compound, symmetry, system, method, E_vac − E_VBM [eV]
CsGdSiS4, P212121, "(001) surface, ending in Cs over S, from the bulk band edges", HSE, 4.40
Na2ZnCl4, Pnma, "(110) surface, ending in 2 Cl over ZnCl, from the bulk band edges", r²SCAN, 8.34
(0001)-oriented hafnium disulphide surface, "R-3m, No. 166", "top layer S, then Hf, from the bulk band edges", HSE, 6.92
(110)-oriented Rb3BP2 surface, "C2/c, No. 15", "top layer RbP, then Rb, from the bulk band edges", r²SCAN+rVV10, 2.99
(211)-oriented AuAlSe2 surface, "P4_2/m, No. 84", "top layer Al, then Se, from the bulk band edges", r²SCAN+rVV10, 6.29
(001)-oriented SrCa(O2)2 surface, "C2/m, No. 12", "top layer O, then Sr, from the bulk band edges", r²SCAN, 4.34
(100)-oriented ZnBeSe2 surface, "P-4m2, No. 115", "top layer ZnSe, then BeSe, from the bulk band edges", HSE, 6.13
(011)-oriented ZnSnAsP surface, "I2_12_12_1, No. 24", "top layer a half layer of As, then Zn, from the bulk band edges", r²SCAN, 4.68
(001)-oriented Pb3SI3Br surface, "P2_1/m, No. 11", "top layer I, then Br, from the bulk band edges", r²SCAN+rVV10, 5.99
(100)-oriented Sr2ZnGe2OS6 surface, "P-42_1m, No. 113", "top layer S, then Sr, from the bulk band edges", r²SCAN, 7.06
(010)-oriented α-sodium monouranate surface, -, "top layer NaO, then O, from the bulk band edges", r²SCAN, 5.25
(100)-oriented chromium tritelluride surface, "P2_1/c, No. 14", "top layer Te, then 2 Te, from the bulk band edges", HSE, 5.39
(010)-oriented AgZnInSe3 surface, "Cm, No. 8", "top layer AgZnInSe3, then AgZnInSe3, from the bulk band edges", HSE, 5.63
Sr2CaTeO6, P21/c, "(010) surface, ending in O over O and SrO, from the bulk band edges", HSE, 7.54
breyite (CaSiO3), P-1, "(011) surface, ending in O over CaO2, from the bulk band edges", r²SCAN, 7.17
(103)-oriented Ba2Ag2CoO2Se2 surface, "I4/mmm, No. 139", "top layer CoO, then BaAg, from the bulk band edges", r²SCAN, 4.61